Computed values

formula, space group, theory, K0 [GPa]
Sc3In2N5, I4/mmm, PBEsol, 198